DFT results

Within r2SCAN+rVV10, the reaction O-Hf(C5H5)(NMe2)2* + NH2 → O-Hf(C5H5)(NMe2)(NMeCH2)* + NH3 (hydrogen abstraction by a radical; following O-H* + HfCp(NMe2)3 → O-Hf(C5H5)(NMe2)2* + HNMe2; the grafted Hf is bonded to one O of the surface) on α-cristobalite SiO₂(101) with 4.9 single Si-OH groups per nm² (1.63 nm² cell) (remark: not checked against measurements; depends on whether the radical takes a hydrogen bond) is found to have an activation barrier (from the adsorbed state) of 0.06 eV, a transition-state energy (relative to the separated reactants) of -0.14 eV, a reverse barrier (from the adsorbed products) of 0.91 eV and an overall barrier (largest rise from any state to a later one, desorption included) of 0.27 eV.

The etch step (*Si)2SiF2 + H2O(g) → (*Si)SiF2(OH) + *SiH (H2O breaking the Si-Si back bond; once the site has reacted with 1 HF) on (2×1) Si(100) with H on every dimer atom, one each (1.18 nm² cell) was studied in ωB97M-V//r2SCAN+rVV10 (remark: r2SCAN+rVV10 missed its lab check on barriers), where its activation barrier (from the adsorbed state) equals 1.40 eV, its transition-state energy (relative to the separated reactants) equals 1.13 eV, its reverse barrier equals 2.07 eV and its overall barrier (largest rise from any state to a later one) equals 1.40 eV.